Simulation summary

1. Ca3PdIn3Sn2 (P-62m), (10-10) surface, 19.6 Å film: DFT-r2SCAN (remark: doubtful) N(E) within ~0.2 eV of EF 0.433 states/eV per atom
2. hexagonal PSn3Zr5 (No. 193), arsenic atom occupying a phosphorus lattice site (As(P)), 1 out of 4: r2SCAN+SOC (remark: doubtful: it includes the strain energy of another functional's geometry) substitution energy E_sub 0.60 eV
3. tetragonal HfPd2Pt (No. 123), copper atom occupying a palladium lattice site (Cu(Pd)), Cu doping level: 12.5%: DFT-r2SCAN unit-cell parameter a 3.943 Å, lattice parameter c 4.063 Å, average nearest-neighbor distance at the 12-coordinate dopant site 2.800 Å, ΔV_atom/V_atom -0.511 %
4. (110) monoclinic O8SrV3 surface (No. 12), 14.0 Å thick layer: DFT-r2SCAN valence band maximum below the vacuum level 5.19 eV